{"formula": "Mg4CuGa", "sg": "I422", "xc": "r²SCAN", "volume [Å³/atom]": 19}